Computed values

formula & functional & remark & thermochemical onset at 0 K [eV] \\
\hline
F⁻ production by DEA to gas-phase GeF(NH$_{2}$)$_{3}$ with Ge(NH$_{2}$)$_{3}$ as the neutral fragment & r²SCAN-D4//ωB97X-D3(BJ) & not checked against measurements & 2.17 \\
gas-phase dissociative electron attachment e⁻ + MoO2Cl2(SMe2) → MoO2Cl(SMe2)⁻ + Cl & r²SCAN-D4//ωB97X-D3(BJ) & not checked against measurements & 2.03 \\
the gas-phase ion-pair formation e⁻ + TeCl(NH2) → Te(NH2)⁺ + Cl⁻ + e⁻ & PBE0-D3(BJ)//ωB97X-D3(BJ) & not checked against measurements; a ground state's spin is unsure & 7.38 \\
dissociative ionization of gas-phase SnH$_{3}$I by electron impact to give SnH$_{3}$⁺ + I + 2e⁻ & ωB97M-V//ωB97X-D3(BJ) & not checked against measurements & 10.25 \\